CH3O coadsorbed with EtCp on Ru(10-15) (EtCp preadsorbed at 1.8 nm⁻²), cell cross-section 1.69 nm^2 | rev-vdW-DF2 | closest O(ads)–Ru(surf) contact: 2.08 Å | adsorbate C–H bond length: 1.10 Å | adsorbate C–O bond length: 1.43 Å